Computed values

WFe3Pd4 [I4/mmm] by r2SCAN -> net magnetic moment μ 0.99 μB per atom
Cs2Pb2O3 [I2_13] by r2SCAN+rVV10 -> net magnetic moment μ 0.00 μB per atom
wolframite-type MgMoO4 by r2SCAN -> net magnetic moment μ 0.00 μB per atom
Fe2OsAl [P4/nmm] by r2SCAN -> net magnetic moment μ 1.27 μB per atom